Task: estimate the HSE12 result for the orthorhombic Nb6Mo5Pt (001) surface (Immm, orthorhombic) (13.5 Å thick layer).
Answer: density of states within about 0.2 eV of the Fermi level 0.499 states/eV per atom

Q: What does HSE06 hybrid DFT give for the tetragonal ZrTiAs (100) surface (I4/mmm, tetragonal) (5.6 Å thick layer)?
A: The density of states within about 0.2 eV of the Fermi level is 0.752 states/eV per atom.

Task: estimate the DFT-LDA result for W2RuPt (I4/mmm).
Answer: density of states within about 0.2 eV of the Fermi level 0.468 states/eV per atom and mean Fermi velocity 6.772 10⁵ m/s

Q: What does HSE06 hybrid DFT give for a (110) film of GdCu (t ≈ 12 Å, outermost Cu atoms replaced with Ag)?
A: The density of states within about 0.2 eV of the Fermi level is 0.758 states/eV per atom, the spin polarisation near the Fermi level is 16.75 % and the largest spin moment on one atom is 7.361 μB.

Q: What does optB88-vdW give for the tetragonal ordered Hf0.2Ti0.8C (110) surface (I4/mmm, tetragonal) (6.6 Å thick layer)?
A: The density of states within about 0.2 eV of the Fermi level is 0.199 states/eV per atom.

Task: estimate the BEEF-vdW result for tetragonal Ca3Pd2Ag (P4/mmm, tetragonal).
Answer: density of states within about 0.2 eV of the Fermi level 0.372 states/eV per atom

Q: What does PBEsol+SOC give for monoclinic Co3CuAl4 (P2/m, monoclinic)?
A: The density of states within about 0.2 eV of the Fermi level is 0.550 states/eV per atom.

Task: estimate the DFT-LDA result for the monoclinic NiCu4Al2 (010) surface (Cm, monoclinic) (8.9 Å thick layer).
Answer: density of states within about 0.2 eV of the Fermi level 0.353 states/eV per atom

Q: What does r2SCAN meta-GGA give for tetragonal AgCu2 (I4/mmm, tetragonal)?
A: The density of states within about 0.2 eV of the Fermi level is 0.273 states/eV per atom and the mean Fermi velocity is 10.88 10⁵ m/s.

Q: What does BLYP give for the tetragonal BaZnGe3 (100) surface (I4mm, tetragonal) (9.4 Å thick layer) (remark: doubtful)?
A: The density of states within about 0.2 eV of the Fermi level is 0.416 states/eV per atom.

Task: estimate the vdW-DF3-opt1 result for hexagonal Y2SnC (P6_3/mmc, hexagonal).
Answer: density of states within about 0.2 eV of the Fermi level 0.382 states/eV per atom

Q: What does r2SCAN+D3(BJ) give for the (001) surface of SrIrSi (P213) (9.7 Å film)?
A: The density of states within about 0.2 eV of the Fermi level is 0.385 states/eV per atom.

Task: estimate the r2SCAN+SOC result for the orthorhombic Pd3Ag2Sn (010) surface (Cmmm, orthorhombic) (12.3 Å thick layer).
Answer: density of states within about 0.2 eV of the Fermi level 0.248 states/eV per atom

Q: What does r2SCAN+SOC give for the tetragonal ordered Hf0.5Ti1.5CN (110) surface (P4mm, tetragonal) (4.4 Å thick layer)?
A: The density of states within about 0.2 eV of the Fermi level is 0.340 states/eV per atom.

Task: estimate the r2SCAN+rVV10 result for rhombohedral CuPtF6 (R-3, rhombohedral).
Answer: density of states within about 0.2 eV of the Fermi level 0.646 states/eV per atom, spin polarisation near the Fermi level -100 % and largest spin moment on one atom 0.794 μB

Task: estimate the DFT-LDA result for tetragonal ScTiNi2 (P4/mmm, tetragonal).
Answer: density of states within about 0.2 eV of the Fermi level 1.019 states/eV per atom and mean Fermi velocity 3.148 10⁵ m/s